crystal  space group  system  method  remark  net moment [μB per atom]
VSnO4  I4_1md, No. 109  spins up-down-up-down  HSE06 hybrid DFT  -  0.0
InTi4NiSe8  F-43m, No. 216  -  vdW-DF2  -  0.2
Mn6S4SeTe  Cm  +0.5% uniaxial strain along [001]  r2SCAN meta-GGA  not the ground state  2.5
YUO4  P4/mmm, No. 123  -  r2SCAN meta-GGA  -  0.2
CdMnS2  Cm, No. 8  +1% biaxial strain in the (100) plane  DFT-LDA  -  0.0
CrPd2Ag  P4/mmm  -  OFR2  -  0.9
Dy3Li3Si2Ge  P-62m  -  DFT (PBEsol)  -  1.6
FeCo2Rh  Pmm2  -  r2SCAN meta-GGA  not the ground state  1.9
PdFe8Pt  Cmmm, No. 65  -  HLE17  -  2.3
CoNi5  C2/m, No. 12  +2% biaxial strain in the (001) plane, other dimensions held  DFT (PBEsol)  -  0.8
CaCoSb2  P4/nmm, No. 129  -  DFT (PBEsol)  -  0.1
Mn6Te5S  R3, No. 146  +0.8% uniaxial strain along [11-20]  DFT (PBEsol)  -  0.0
CoPt2Cu3  Pmmm, No. 47  +0.5% biaxial strain in the (001) plane  DFT-LDA  -  0.4
Cr3Pb3STe5  Cm, No. 8  -  HSE06 hybrid DFT  -  1.0
V3PO7  R3m, No. 160  spins up-up-down  HSE06 hybrid DFT  -  0.2
MnTiCl6  R-3, No. 148  -  DFT-LDA  -  0.6
CoCu3Ni4  P4/mmm, No. 123  on the lattice of CoPt3Ni4  DFT (PBEsol)  -  0.5
BaAg2CuF8  I-4, No. 82  -  HSE06 hybrid DFT  -  0.1
RbCuMnTe2  I-4m2  -  MS-PBEl  -  1.0
FeAu2In  Pmmm, No. 47  +3% uniaxial strain along [100], other dimensions held  r2SCAN meta-GGA  -  0.0
TaCrIr6  P4/mmm, No. 123  -  HSE06 hybrid DFT  -  0.2
CrTa4NbC6  P2/m, No. 10  -  MS1  -  0.2
FeAlSn  I4mm, No. 107  +2.25% biaxial strain in the (001) plane  vdW-DF-cx  -  0.3
SrPdFeAs2  F222, No. 22  +0.8% uniaxial strain along [001]  DFT (PBEsol)  -  0.0